compound & space group & functional & remark & highest phonon wavenumber at q = 0 (without LO–TO splitting) [cm⁻¹] \\
\hline
TiNbMn$_{2}$ & P4/mmm & r²SCAN & without LO-TO splitting & 298 \\
CaCu$_{4}$Sb$_{2}$ & R-3m & HSE06 & without LO-TO splitting & 189 \\
CsMgSbBr$_{6}$ & P312 & BEEF-vdW & without LO-TO splitting & 233 \\
AgLa$_{2}$Y & P4/mmm & HSE06 & without LO-TO splitting & 141 \\